Simulation summary

We ran HISS on In2AlNP2 (space group I-4m2, no. 119) and found that its calculated lowest direct band-gap energy E_dir is 1.202 eV and its hole effective mass (harmonic mean over directions) is 0.293 mₑ.
When AgSeO3 (space group P21/m) (+4.5% biaxial strain in the (001) plane) is calculated with TM, the calculated lowest direct band-gap energy E_dir is 1.049 eV.